Simulation summary

r2SCAN+rVV10 run on hydroxylated anatase TiO2(001), with 4.7 terminal OH per nm², reaction O-H* + SiH2Cl2 → O-SiH2Cl* + HCl (first ligand exchange), 1.28 nm² cell (remark: this method missed its lab check on barriers; other bonds change too; the saddle covers only part of the step) finished: transition-state energy relative to the separated reactants = 0.00 eV, overall energy barrier including desorption (largest rise from any state to a later one) = 0.65 eV